At the DFT-r2SCAN level, the ScNbP (102) surface (Pnma) shows a surface energy of 1.97 J/m^2.
According to r²SCAN+rVV10, the Cu2B2SeS3 (30-1) surface (C2) has a surface energy of 0.62 J/m^2.
According to DFT-r2SCAN, the Co2CuGe2 (10-11) surface (P-6m2) has a surface energy of 0.80 J/m^2.
At the DFT-r2SCAN level, the CaPb3Se4 (130) surface (Cmmm) shows a surface energy of 0.37 J/m^2.
According to DFT-r2SCAN, the calcium selenate (001) surface (Pbcn) has a surface energy of 0.20 J/m^2.
According to DFT-r2SCAN, the (131) surface of Ti3CuO (Cmcm) has a surface energy of 2.08 J/m^2.
At the DFT-r2SCAN level, the YGa6 (100) surface (P4/nbm) shows a surface energy of 0.80 J/m^2.
At the DFT-r2SCAN level, the (211) surface of C16 Zr2Ni (I4/mcm) (no spin) shows a surface energy of 1.86 J/m^2.
At the DFT-r2SCAN level, the CsCl-type MgPd (211) surface (Pm-3m) shows a surface energy of 1.37 J/m^2.
According to r²SCAN+rVV10, the (211) surface of Cs4O (I41/amd) has a surface energy of 0.04 J/m^2.
According to DFT-r2SCAN, the zinc-blende Ge0.5Si0.5 (110) surface has a surface energy of 1.44 J/m^2.
According to DFT-r2SCAN, the CuCd2BSe4 (103) surface (I-4) has a surface energy of 0.44 J/m^2.
At the DFT-r2SCAN level, the Li3Ni2Al3 (11-20) surface (P-62m) shows a surface energy of 1.30 J/m^2.
At the DFT-r2SCAN level, the SrNi2P4 (012) surface (Fddd) (spin-unpolarized) shows a surface energy of 0.91 J/m^2.
According to DFT-r2SCAN, the La5ZnPb3 (0001) surface (P63/mcm) has a surface energy of 0.78 J/m^2.
According to r²SCAN+rVV10, the (102) surface of AgCu2AsTe4 (I-4) has a surface energy of 0.38 J/m^2.
According to DFT-r2SCAN, the Ta4BeAl (001) surface (P4/mcc) has a surface energy of 2.96 J/m^2.
At the DFT-r2SCAN level, the Fe2P-type Pd2Ge (30-32) surface shows a surface energy of 1.33 J/m^2.
At the DFT-r2SCAN level, the (110) surface of ScNi4Sn (F-43m) (no spin) shows a surface energy of 1.77 J/m^2.
At the DFT-r2SCAN level, the Ag4CdIn (331) surface (F-43m) (remark: perhaps lowered by a distortion) shows a surface energy of 0.68 J/m^2.
At the r²SCAN+rVV10 level, the (001) surface of Rh3Bi2S2 (C2/m) shows a surface energy of 0.40 J/m^2.
According to DFT-r2SCAN, the YZr2Sn (331) surface (Fm-3m) has a surface energy of 0.85 J/m^2.
According to DFT-r2SCAN, the ordered Mg0.2Zn0.8Se (11-20) surface (P3m1) has a surface energy of 0.38 J/m^2.
According to DFT-r2SCAN, the Li3MgGa2 (11-20) surface (P63/mmc) has a surface energy of 0.74 J/m^2.